* gaseous HfCl4(NHMe2), name: tetrachloro(dimethylamine)hafnium: ωB97X-D3(BJ) largest Cl-Hf-N angle 179 degrees
* gaseous HfCl3(NHtBu)⁺, doublet, cation of: (tert-butylamido)trichlorohafnium: ωB97X-D3(BJ) largest Cl-Hf-N angle 109 degrees
* gaseous HfCl3(NEt2), name: trichloro(diethylamido)hafnium: ωB97X-D3(BJ) largest Cl-Hf-N angle 108 degrees
* gaseous HfCl4(NH3)⁺, doublet, cation of: amminetetrachlorohafnium: ωB97X-D3(BJ) largest Cl-Hf-N angle 146 degrees